DFT results

K2PtCl6-type rubidium hexachlorozirconate by r2SCAN+rVV10 -> formation energy from the elements -2.35 eV/atom